{"formula": "freestanding (111)-oriented nonpolar Pbcn HfO₂ thin film with a thickness of 8 cation layers", "case": "indexed on a 4.9 × 5.7 × 5.2 Å cell, bare", "xc": "r2SCAN+rVV10", "remark": "not checked against measurements", "surface stress along the cell's 7.15 Å edge (positive if tensile) [N/m]": 1.80, "surface stress perpendicular to the cell's 7.15 Å edge (positive if tensile) [N/m]": 1.75, "magnitude of the shear surface stress along the cell's 7.15 Å edge [N/m]": 0.55}